1. ScZr<sub>9</sub>In<sub>2</sub> (space group P4/mmm), neutral Sc-on-In antisite defect, 24-site supercell: AM05 near-Fermi-level density of states (DOS, window half-width ≈ 0.4 eV) 1.236 states/eV per atom
2. Si<sub>4</sub>CGe<sub>3</sub> (space group P3m1), Sn at the C position, 1 out of 4: r²SCAN near-Fermi-level density of states (DOS, window half-width ≈ 0.4 eV) 0.142 states/eV per atom
3. MoCuAl<sub>2</sub> (space group P4/mmm), In at the Al position, doped with 6.25% indium: LDA near-Fermi-level density of states (DOS, window half-width ≈ 0.4 eV) 0.576 states/eV per atom, maximum spin magnetic moment on a single atom 0.000 μB
4. Ca<sub>3</sub>Ni<sub>4</sub>Si<sub>4</sub> (space group I-43m), neutral Si-on-Ni antisite defect, 33-site supercell: r2SCAN+rVV10 near-Fermi-level density of states (DOS, window half-width ≈ 0.4 eV) 0.440 states/eV per atom